Compound; Symmetry; System; Method; Calculated widest gap near the Fermi level [eV]; Calculated gap between filled and empty levels [eV]; Net spin moment of the cell [μB]; Largest spin moment on one atom [μB]
CsBC2F8; P21/m, monoclinic; O substituting for F (O(F)) (site 2 of 5), on 1 of 16 sublattice sites; hybrid DFT (HSE06); 4.677; 2.921; 1; 0.344